{"formula": "Bi3 Sb1 Se3", "sg": "P21/m", "xc": "r2SCAN+rVV10", "heat of formation [eV atom⁻¹]": -0.24}
{"formula": "neodymium nitride (NdN)", "sg": "P63mc", "xc": "r2SCAN, harmonic", "lowest Γ-point optical phonon frequency (r2SCAN, negative if imaginary) [cm^-1]": 129, "max. phonon frequency at q = 0 (r2SCAN, without NAC) [cm^-1]": 409, "ω_min at cell-doubling q-points (r2SCAN, negative if imaginary) [cm^-1]": 55, "r²SCAN minimum phonon frequency (negative if imaginary, otherwise set to 0) [cm^-1]": 0, "highest phonon frequency calculated with r2SCAN [cm^-1]": 564, "average phonon frequency (r2SCAN) [cm^-1]": 267}
{"formula": "thallium copper oxide (TlCuO2)", "sg": "Cmcm", "xc": "r2SCAN+U", "crystal density [g/cm^3]": 7.40}
{"formula": "Ba4 Bi1 Ga1 O12 Sb2", "sg": "P4/m", "xc": "DD-r2SCANH with spin-orbit coupling", "computed band-gap energy [eV]": 2.55}
{"formula": "F4 K2 Mo1 O2", "sg": "Cm", "xc": "r2SCAN", "electronic contribution to the dielectric constant from r2SCAN": 2.49}
{"formula": "B1 O4 W1", "sg": "I41/a", "xc": "r2SCAN+U", "modulus of rigidity (G) [GPa]": 186, "elastic modulus (E) [GPa]": 477}
{"formula": "Zn2SiO4-III", "sg": "Pnma", "xc": "r2SCAN", "modulus of rigidity (G) [GPa]": 38, "elastic modulus (E) [GPa]": 100}
{"formula": "half-Heusler NbIrGe", "sg": "F-43m", "case": "(111) surface", "xc": "r2SCAN", "remark": "may be polar", "specific surface energy [J m⁻²]": 2.13}